First-principles data

HISS predicts that an IrPTe(0 0 1) slab (P2₁3) (12.0 Å slab) has a calculated band gap Eg of 1.10 eV.
DFT (r2SCAN) gives neutral Al on the Mg site (next to 1 Al, 3 Mg and 12 Zn) in AlMg₃Zn₈ (Cm) (36 atoms per supercell) an average outward breathing displacement of the defect's nearest neighbours of -0.014 Å and a displacement d_max of the most displaced host atom of 0.063 Å.
DFT (PBEsol) predicts that the (010) surface of Cu6Zn5Al (Cmmm) (6.3 Å film) has a specific surface energy of 1.42 J/m2.
AM05 gives neutral Ru on the La site in Ge₂LaRu₂Sr (P4mm) (24-atom simulation cell, with respect to the elemental phases) (remark: doubtful: it includes the strain energy of another functional's geometry) a ΔEf of 4.26 eV.
B1WC predicts that neutral O at an interstitial site in Hf₄SSeTe₆ (Pm) (24 atoms per supercell) has a calculated largest Eg near the Fermi energy of 0.603 eV and a calculated energy gap between occupied and unoccupied states of 0.603 eV.
DFT-LDA predicts that BiO₄S₈Sc₇ (I4mm) (remark: doubtful: it includes the strain energy of another functional's geometry) has an energy of mixing ΔE_mix (reference states: Bi₂OS₂ and Sc₂OS₂, both in space group P4/nmm) of 50.03 meV atom⁻¹.
DFT (r2SCAN) predicts that F₆RhZn (R3̄) has a largest single-site spin moment (m_max) of 0.641 Bohr magnetons.
vdW-DF3-opt1 predicts that a sheet of Ca2PbI6 (P-31m) (2 layers) has an electron affinity χ of 3.22 eV.
hybrid DFT (HSE06) predicts that the neutral Ir vacancy (4-fold site) in Ir₃PtSi₄Y₂ (P4̄m2) (30 atoms per supercell) has a density of states N(E) averaged over approximately EF ± 0.4 eV of 0.350 states/eV per atom.
DFT (PBEsol) gives a GeLa₃Pd₃(0 1 0) slab (Imm2) (6.5 Å slab) a specific surface energy of 1.16 J/m2.
DFT (PBEsol) predicts that the neutral Ir vacancy in Al₃HfIr₄ (P4/mmm) (32 atoms per supercell) has a density of states N(E) averaged over approximately EF ± 0.4 eV of 0.298 states/eV per atom.
BLYP gives an IrRhW₂(1 0 0) slab (I4/mmm) (9.7 Å slab) a work function φ of 3.94 eV.
DFT (r2SCAN) predicts that NiY₂Zn (Fm3̄m) has a density of states N(E) averaged over approximately EF ± 0.2 eV of 0.573 states/eV per atom and a mean Fermi speed of 4.477 10⁵ m/s.
DFT (r2SCAN) predicts that the (010) surface of Ba2CaF6 (Immm) (8.9 Å film) has a specific surface energy of 1.39 J/m2.
mBJ predicts that AlAs₂Ga₅Sb₄ (Cm) has a calculated largest Eg near the Fermi energy of 0.525 eV and a calculated energy gap between occupied and unoccupied states of 0.525 eV.
DFT (r2SCAN) gives the (100) surface of AuAl (Pnma) (6.2 Å film) a density of states N(E) averaged over approximately EF ± 0.2 eV of 0.299 states/eV per atom.
PET-OMat-S (machine-learned potential) gives AlCuNi₂Te₄ (I4̄) a G_VRH of 9.70 GPa, a Young's modulus (Voigt–Reuss–Hill average) of 27.58 GPa, a maximum phonon frequency at Γ (simulation cell) of 280.6 1/cm, an energy of mixing ΔE_mix (reference states: Cu₃AlTe₄ and Ni₃AlTe₄, both in space group I4̄2m) of 3.613 meV atom⁻¹, a Poisson's ratio (Voigt–Reuss–Hill average) of 0.422 and an aggregate compressional wave velocity VP of 3.508 km s⁻¹.
DFT (r2SCAN) gives the neutral O vacancy (site 1 of 4) in As₂GaLiO₇ (C2) (33 atoms per supercell) an average outward breathing displacement of the defect's nearest neighbours of -0.208 Å and a displacement d_max of the most displaced host atom of 0.257 Å.
DFT (r2SCAN) predicts that Br-site Te (2-fold site) in Br₃CdIn (Pnma) (1 out of 24) has a total spin magnetic moment of the cell of 1 Bohr magnetons and a largest single-site spin moment (m_max) of 0.266 Bohr magnetons.
DFT (r2SCAN) predicts that Mg-site Bi in AlB2-type B₂Mg (6.25% Bi doping) has a unit-cell edge length a of 3.087 Å, a length of lattice vector c of 3.558 Å, an average distance from the impurity site to the 12 nearest atoms of 2.607 Å and a relative change in volume per atom of 2.473 %.
HSE06+D3(BJ) gives a sheet of PtTeSe4 (P-1) (2 layers) an ionization potential of 5.48 eV.
hybrid DFT (HSE06) gives a slab model of the (001) surface of Co₂Pt (slab thickness of about 11 Å) a density of states N(E) averaged over approximately EF ± 0.2 eV of 0.314 states/eV per atom and a largest single-site spin moment (m_max) of 2.259 Bohr magnetons.
hybrid DFT (HSE06) gives a CrS₃Sb(0 0 1) slab (Pnma) (12.5 Å slab) a ⟨dNN⟩ of 2.424 Å, a film thickness measured between the outermost atomic centers of 12.01 Å and a minimum atomic pair distance r_min of 2.348 Å.
HLE17 gives VWPt6 (P-6m2) a density of states N(E) averaged over approximately EF ± 0.4 eV of 0.852 states/eV per atom.